Computed values

MnRuBr6 (C2/m), -2.4% biaxial strain in the (010) plane, other dimensions held | r2SCAN+rVV10 | avg. NN distance rNN: 2.487 Å | minimum first-shell distance around Br: 2.436 Å | first-shell Br bond distance (max.): 2.697 Å
Fe3Pt4Ga (No. 47) | PET-OMat-S (machine-learned potential) | enthalpy of formation: -0.32 eV/atom
Ta2Pt2GeSi (Pmc21) | r2SCAN+rVV10 | enthalpy of formation: -0.62 eV/atom
Ca3Ag4In2 (C2/m), +2.4% uniaxial strain along [100] | r2SCAN | lattice parameter a: 11.57 Å | b: 4.713 Å | unit-cell parameter c: 9.103 Å | mass density: 5.812 g/cm3 | avg. NN distance rNN: 2.922 Å | minimum first-shell distance around Ca: 3.112 Å
LaAgSe (P4/nmm) | HSE06 | computed bandgap energy: 0.00 eV
InVO4 (No. 88) | GLLB-SC | computed minimum direct energy gap: 3.457 eV
HNiOCl (No. 8), ↑↑↓ | M06-SX | maximum local spin moment: 1.719 μ_B | energy measured from the state obtained with initially parallel spins: 3.909 meV per Ni atom
CsHgAlCl6 (P312) | PBEsol | CBM effective mass: 0.81 m₀
Ni5In2 (No. 66), +1.5% isotropic strain within the (001) plane | HSE06 | computed bandgap energy: 0.00 eV
Fe5Co2Pd (I-4m2) | r2SCAN-L | magnetization M: 2.13 μB per atom
C6F8O4 (No. 2), ε_[100] = +1.5%, uniaxial | HSE06+D3 | computed bandgap energy: 4.46 eV
Zn2Si2PSb2As (C2), +4.5% biaxial strain in the (001) plane, other dimensions held | r2SCANh | computed minimum direct energy gap: 0.816 eV
CaBr2 (No. 62) | LDA (remark: doubtful: it relaxed to a cell whose proportions differ from the given one's by over 8%) | bulk modulus B: 25 GPa
Cu2Al3 (No. 164), -1.6% isotropic strain within the (10-10) plane | MN15-L | density of states within about 0.2 eV of the Fermi energy: 0.215 states/eV per atom
In2Ge5 (No. 166) | PBEsol | enthalpy of formation: 0.21 eV/atom
RuCu3Al3 (No. 160) | PBEsol | density of states within about 0.2 eV of the Fermi energy: 0.553 states/eV per atom